compound; case; functional; remark; result
dissociative electron attachment to gas-phase HfF4(NH3) yielding HfF3(NH3)⁻ + F; -; CCSD(T)//ωB97X-D3(BJ); not checked against measurements; thermochemical reaction threshold ΔE(0 K) 6.26 eV
the aqueous cleavage of the Si-Si bond of Si(SiH3)2(OH)-SiH3 (a cluster model of silicon) by F⁻; 3 further explicit waters, etchant at 1 mol/L, associative path; ωB97M-V/SMD//B3LYP-D4; "this method missed its lab check; the change with temperature is unreliable"; "Gibbs free energy barrier at 80 °C (largest rise from the reactants or any preceding minimum) 78.0 kJ/mol; log10 of the per-bond transition state theory rate in s⁻¹ at 80 °C in 1 M etchant 1.3"
electron-induced heterolytic cleavage RuH(PF3)3 → Ru(PF3)3⁺ + H⁻ in the gas phase; -; ωB97M-V//ωB97X-D3(BJ); not checked against measurements; thermochemical reaction threshold ΔE(0 K) 9.33 eV
bixbyite In2O3; carbon-vacancy pair (C_O–v_O), charge +1, spin 1/2, about C1 symmetry, nucleus: In with 5 O at 2.18 to 2.26 Å and 1 C at 2.21 Å, 2.21 Å from the atom with the most spin; HSE06; this charge is never the stable one; "NQCC of ¹¹⁵In -208 MHz; electric field gradient asymmetry parameter 0.65; Voronoi spin population of the atom 0.006 electrons; net s-electron spin within the atom's projector augmented-wave sphere -0.003 electrons; PAW-sphere p spin population of the atom 0.002 electrons; d-projected spin magnetization within the atom's PAW sphere 0.004 electrons"